Computed values

BaPdAgSn2 (space group I-4m2)
functional: r²SCAN
ε<sub>2</sub> at 3 eV excluding the intraband (Drude) term: 8.5
ε<sub>2</sub> at 5 eV excluding the intraband (Drude) term: 7.0

tetragonal WMnIr<sub>2</sub> (space group P4/mmm)
functional: r²SCAN
ε<sub>2</sub> at 3 eV excluding the intraband (Drude) term: 31
ε<sub>2</sub> at 5 eV excluding the intraband (Drude) term: 11